First-principles data

HSE06+D3 run on orthorhombic Cl2 F3 Ge1 I1 in Cmce, orthorhombic (remark: doubtful: it relaxed to a cell whose proportions differ from the given one's by over 8%) finished: calculated minimum direct band gap = 3.571 eV, hole effective mass (harmonic mean over directions) = 1.634 m0
PBEsol run on monoclinic Cl4 Cs2 O2 U1 in C2/m, monoclinic, +2.25% (001) biaxial strain finished: calculated minimum direct band gap = 2.357 eV